Computed values

Within r2SCAN+rVV10, Np₂LaCs₃Te₆ (space group C2/m) is found to have a NN Np–Te separation of 3.19 Å, a NN La–Te separation of 3.24 Å and a NN Cs–Te separation of 3.78 Å. Within DFT-r2SCAN, FeMn₂Cr (space group P4/mmm) is found to have a magnetic moment on the chromium atom of -2.79 μB, a magnetic moment on the manganese atom of 3.20 μB and a magnetic moment on the iron atom of 0.74 μB. crawfordite (Na₃SrCO₇P) was studied in DFT-r2SCAN, where its mean atoms-in-molecules (AIM) charge on Na equals 0.90 e, its mean atoms-in-molecules (AIM) charge on Sr equals 1.65 e, its mean atoms-in-molecules (AIM) charge on C equals 2.32 e, its mean atoms-in-molecules (AIM) charge on P equals 3.85 e and its mean atoms-in-molecules (AIM) charge on O equals -1.50 e. Within DFT-r2SCAN, Rh₃NiSr₂As₄ (space group P4̄m2) is found to have an optical reflectivity R at 450 nm of 39 %, an optical reflectivity R at 550 nm of 47 %, an optical reflectivity R at 633 nm of 52 % and an optical reflectivity R at 650 nm of 53 %.